Calculated properties

At the PBEsol level, NaCl-type scandium bismuthide shows a DOS near E_F (about ±0.2 eV) of 0.200 states/eV per atom and an average band velocity magnitude at E_F of 6.071 10⁵ m/s. At the LDA level, Zr3Nb3C4 (space group P3m1) (at 5 GPa) shows a DOS near E_F (about ±0.2 eV) of 0.518 states/eV per atom.